DFT results

r2SCAN+rVV10 run on (101)-oriented α-cristobalite SiO2 with a single-silanol surface concentration of 4.9 × 10¹⁴ cm⁻², C atom (in C12H31MoN4; bonded to 3 H and C; C-C 1.54 Å; one of 3 alike) of the adsorbed product of the step O-H* + Mo(NtBu)2(NMe2)2 → O-Mo(NtBu)(NHtBu)(NMe2)2*, surface concentration Γ = 0.61 nm⁻² (remark: the product may have lower forms) finished: C-H bond distance = 1.09 Å, height above the topmost non-hydrogen atom of the adsorbate-free surface = 5.8 Å